Simulation summary

orthorhombic ScOs₃B₄ (space group Cmcm); a learned potential, Reuss's bound at 300 K, on a structure that the potential relaxed and DFT didn't; Reuss bulk modulus at room temperature from a machine-learning interatomic potential: 290.2 GPa
rhombohedral Sc₆MoO₁₂ (space group R3̄); a learned potential, Reuss's bound at 300 K, on a structure that the potential relaxed and DFT didn't; Reuss bulk modulus at room temperature from a machine-learning interatomic potential: 178.1 GPa